First-principles data

compound & symmetry & system & theory & remark & result \\
\hline
Cu3 Fe4 Pt2 & Imm2 & on the lattice of Fe4Pd3Pt2 & r2SCAN & - & density of states N(E) averaged over approximately E_F ± 0.2 eV 0.661 states/eV per atom; spin polarization around the Fermi energy -61.14 %; largest local magnetic moment (spin contribution) 3.269 μB \\
Co1 Ni2 Pt1 Si4 & I4mm & +2.4% biaxial strain in the (001) plane, other dimensions held & mTASK & - & density of states N(E) averaged over approximately E_F ± 0.2 eV 0.257 states/eV per atom \\
Ag4 Ba2 P1 Sn3 & P-4m2 & - & GAM & - & density of states N(E) averaged over approximately E_F ± 0.2 eV 0.535 states/eV per atom \\
TaRuPd4 & F-43m & - & LAK & - & density of states N(E) averaged over approximately E_F ± 0.2 eV 0.564 states/eV per atom; spin polarization around the Fermi energy -11.63 %; largest local magnetic moment (spin contribution) 1.868 μB \\
S3 Se2 Sn3 Te1 & P3m1 & -0.8% biaxial strain in the (0001) plane & BEEF-vdW & doubtful: the average over energy may be far from the value at the Fermi level itself, and can even change the other way & density of states N(E) averaged over approximately E_F ± 0.2 eV 0.153 states/eV per atom \\
SnGa2GeP4 & Fmm2 & on the lattice of SnIn2GeP4 & r2SCAN & - & density of states N(E) averaged over approximately E_F ± 0.2 eV 0.270 states/eV per atom \\
Ge1 Ni1 Sn2 Sr1 & I4mm & - & HISS & - & density of states N(E) averaged over approximately E_F ± 0.2 eV 0.238 states/eV per atom; modulus of rigidity (Hill average) 40.15 GPa; aggregate Young's modulus Y (VRH) 101.8 GPa; elastic modulus C11 123.0 GPa; elastic modulus C12 41.57 GPa; elastic modulus C13 51.24 GPa \\
C1 Fe2 Sn1 W1 & P4/mmm & +2% biaxial strain in the (001) plane & BLYP & - & density of states N(E) averaged over approximately E_F ± 0.2 eV 0.616 states/eV per atom; spin polarization around the Fermi energy -49.83 %; largest local magnetic moment (spin contribution) 1.966 μB \\
Cu1 Sn2 V1 & P4/mmm & - & optB88-vdW & not the ground state; doubtful & density of states N(E) averaged over approximately E_F ± 0.2 eV 0.910 states/eV per atom; average band velocity magnitude at E_F 3.744 10⁵ m/s; modulus of rigidity (Hill average) 20.56 GPa; aggregate Young's modulus Y (VRH) 57.64 GPa; elastic modulus C11 134.7 GPa; elastic modulus C12 63.63 GPa \\
Co6 Fe1 Ge1 & P-6m2 & - & HISS & doubtful: the run may have ended in a false, metastable or unconverged electronic or spin state & density of states N(E) averaged over approximately E_F ± 0.2 eV 0.125 states/eV per atom; spin polarization around the Fermi energy 34.26 %; largest local magnetic moment (spin contribution) 3.271 μB \\
B2 C1 Rh2 Y1 & I4/mmm & - & r2SCAN & - & density of states N(E) averaged over approximately E_F ± 0.2 eV 0.321 states/eV per atom \\
Hg2 Po1 Te1 & P4/mmm & - & r2SCAN+SOC & - & density of states N(E) averaged over approximately E_F ± 0.2 eV 0.561 states/eV per atom; average band velocity magnitude at E_F 6.851 10⁵ m/s \\
Mo1 Ni7 & P-6m2 & +1% biaxial strain in the (0001) plane, other dimensions held & PBEsol & - & density of states N(E) averaged over approximately E_F ± 0.2 eV 1.192 states/eV per atom; total energy per atom referenced to zero strain 3.536 meV/atom; mean in-plane normal stress in the tension-positive convention 5.348 GPa \\
As2 Au5 Sn1 & Immm & - & r2SCAN & - & density of states N(E) averaged over approximately E_F ± 0.2 eV 0.353 states/eV per atom \\
Al1 Cd3 Ni4 & I4/mmm & on the lattice of Pd4Cd3Al & r2SCAN & - & density of states N(E) averaged over approximately E_F ± 0.2 eV 0.580 states/eV per atom; modulus of rigidity (Hill average) 19.84 GPa; aggregate Young's modulus Y (VRH) 53.16 GPa; elastic modulus C11 88.99 GPa; elastic modulus C12 25.36 GPa; elastic modulus C13 51.35 GPa \\
Mn5Pd & Amm2 & on the lattice of Mn5Co & r2SCAN & - & density of states N(E) averaged over approximately E_F ± 0.2 eV 1.098 states/eV per atom \\